Computed values

Task: estimate the optB88-vdW result for monoclinic Hf4Zr2TiIrSi8 in Pm (remark: doubtful: it includes the strain energy of another functional's geometry).
Answer: energy of mixing ΔE_mix (reference states: Hf4Ti3IrSi8 and Hf4Zr3IrSi8, both in space group Pm) 7.825 meV per atom